Simulation summary

1. magnesium zirconium nitride (MgZr3N4) (P63/mmc, no. 194): GGA-PBEsol shear modulus 152 GPa, Young's modulus 372 GPa